Q: What does r2SCAN+rVV10 give for trigonal Cr2SiO8 (space group No. 147)?
A: The enthalpy of formation is -1.99 eV/atom.

Task: estimate the r2SCAN result for rhombohedral Li6Al (space group No. 166).
Answer: enthalpy of formation -0.05 eV/atom

Task: estimate the r2SCAN+rVV10 result for hexagonal ordered Ba0.25Ca0.75 (space group No. 194).
Answer: enthalpy of formation -0.01 eV/atom

Task: estimate the r2SCAN+rVV10 result for Y3ScO6 (space group Ia-3).
Answer: enthalpy of formation -3.90 eV/atom

Q: What does r2SCAN+rVV10 give for spinel CuRh2S4?
A: The enthalpy of formation is -0.58 eV/atom.

Q: What does r2SCAN+rVV10 give for strontianite (SrCO3) (space group Pnma)?
A: The enthalpy of formation is -2.51 eV/atom.
In experiments on it, the formation enthalpy is -1220.1 kJ/mol (298 K).

Task: estimate the r2SCAN+rVV10 result for hexagonal LiNbO2 (space group No. 194).
Answer: enthalpy of formation -2.65 eV/atom

Q: What does r2SCAN give for CdCrO4 (space group Cmcm)?
A: The enthalpy of formation is -1.71 eV/atom.

Task: estimate the r2SCAN result for cubic Cu3TiS4 (space group No. 215).
Answer: enthalpy of formation -0.75 eV/atom

Task: estimate the r2SCAN result for rhombohedral Ni3Ge2 (space group No. 166).
Answer: enthalpy of formation -0.26 eV/atom

Task: estimate the HSE06+D3 result for CsTaN2 (space group I-42d).
Answer: enthalpy of formation -0.99 eV/atom

Task: estimate the vdW-DF3-opt2 result for Ga2AlTe3 (space group C2/m).
Answer: enthalpy of formation -0.35 eV/atom